{"formula": "NaCuGaBO₄", "sg": "I4̄, No. 82", "xc": "r2SCAN", "ΔE_f [eV/atom]": -1.83}
{"formula": "La2Al2TeSe3", "sg": "Pm", "xc": "PET-OMAD-S (machine-learned potential)", "ΔE_f [eV/atom]": -1.27}
{"formula": "NaGeP", "sg": "P6₃mc, No. 186", "xc": "PBEsol", "ΔE_f [eV/atom]": -0.29}
{"formula": "magnesium mercury zinc telluride Mg₂HgZnTe₄", "sg": "P4̄m2, No. 115", "xc": "HSE06", "remark": "doubtful: it includes the strain energy of another functional's geometry", "ΔE_f [eV/atom]": -0.73}
{"formula": "SnGe₂SiSe₈", "sg": "P4̄, No. 81", "xc": "AM05", "remark": "doubtful: it includes the strain energy of another functional's geometry", "ΔE_f [eV/atom]": -0.31}
{"formula": "CdZn₄SSe₄", "sg": "R3m, No. 160", "xc": "r2SCAN+rVV10", "ΔE_f [eV/atom]": -0.82}
{"formula": "Pt2ZnGa2", "sg": "P-3m1", "xc": "PBEsol", "ΔE_f [eV/atom]": -0.57}
{"formula": "intermetallic Ti₃Pd₅", "sg": "P4/mmm, No. 123", "xc": "r2SCAN+SOC", "remark": "doubtful: it includes the strain energy of another functional's geometry", "ΔE_f [eV/atom]": -0.64}
{"formula": "InB₃P₂As₂", "sg": "Cm, No. 8", "xc": "PET-OMAD-S (machine-learned potential)", "ΔE_f [eV/atom]": 0.00}
{"formula": "La2CuSi", "sg": "Amm2", "xc": "PBEsol", "ΔE_f [eV/atom]": -0.46}
{"formula": "intermetallic LuNbAl₄", "sg": "F4̄3m, No. 216", "xc": "PBEsol", "ΔE_f [eV/atom]": -0.39}
{"formula": "CaPtAl2", "sg": "R3m", "xc": "HSE06", "remark": "doubtful: it includes the strain energy of another functional's geometry", "ΔE_f [eV/atom]": -0.86}
{"formula": "Cd₃Zn₂Se₂S₂Te", "sg": "Imm2, No. 44", "xc": "HSE06", "ΔE_f [eV/atom]": -0.76}
{"formula": "Tl₂ZnSiTe₄", "sg": "I4̄2m, No. 121", "xc": "PBEsol", "ΔE_f [eV/atom]": -0.24}
{"formula": "CsO4Br", "sg": "I41/amd", "xc": "LDA", "ΔE_f [eV/atom]": -0.82}
{"formula": "SnP3", "sg": "Pmm2", "xc": "MACE-MPA-0 (machine-learned potential)", "remark": "doubtful: it relaxed to a cell whose proportions differ from the given one's by over 8%", "ΔE_f [eV/atom]": 0.11}